Crystal, System, Method, Remark, Result
N_O near the a-Al2O3/a-InGaZnO4 interface, 6.6 Å into the amorphous InGaZnO4 from interface 2, TASK, one site in one model; a metastable level in HSE06; the glass itself may hold the carrier; includes a wider rearrangement of the stack; the same calculation in HSE06 missed its lab check, thermodynamic transition level ε(0/-1) relative to the valence band maximum of amorphous InGaZnO4 0.52 eV
Al_Ga + F near the interface of amorphous HfO2 on amorphous InGaZnO4, 1.0 Å into the amorphous InGaZnO4 from interface 1, TASK, one site in one model; a metastable level in HSE06; the passivant doesn't stay bonded at the defect; includes a wider rearrangement of the stack; involves a charge at which the stack's own anions bond to each other; the same calculation in HSE06 missed its lab check, thermodynamic transition level ε(+1/0) relative to the valence band maximum of amorphous InGaZnO4 1.15 eV
extra O atom at an interstitial site near the amorphous SiO2/amorphous InGaZnO4 interface, "5.7 Å into the amorphous InGaZnO4 from interface 1, bonded to 1 In + 1 O + 1 Zn at charge +2, bonded to 2 Ga + 1 In + 1 Zn at charge -2", r²SCAN, one site in one model; a metastable level in HSE06; the glass itself may hold the carrier; the defect moves or rebonds away from this site; its depth differs with its charge; the same calculation in HSE06 missed its lab check, thermodynamic transition level ε(+1/0) relative to the valence band maximum of amorphous InGaZnO4 0.27 eV